First-principles data

Crystal, Case, Functional, Mean length of the stretching bonds [Å]
α-cristobalite SiO2(101) with a single-silanol density of 4.9 nm⁻², "band of the O-H stretch of weakly hydrogen-bonded OH bonded to Si (the lower in wavenumber of 2 such; one mode per cell) at the reacting site before the step O-H* + Si(nPr)Cl3 → O-Si(nPr)Cl2* + HCl, 1.6 nm² cell", rev-vdW-DF2, 0.981